Simulation summary

| compound | space group | method | remark | result |
|---|---|---|---|---|
| VCuPd2 | I-4m2 | HSE12s | - | magnetization M 0.6 μB/atom |
| InCu₂SiS₄ | I4̄2m | r2SCAN meta-GGA | - | density 4.181 g/cm^3; mean nearest-neighbor separation 2.256 Å; lattice parameter a 5.732 Å; unit cell dimension c 9.628 Å; ⟨d⟩ from the In site to its 4 NNs 2.699 Å |
| Sn3GeSe4 | Pm | HSE06 hybrid DFT | - | calculated lowest direct band-gap energy E_dir 1.441 eV |
| Ge₆SiC | P3m1 | PET-OMAD-S (machine-learned potential) | without LO-TO splitting | ω_max(Γ) 616 cm⁻¹ |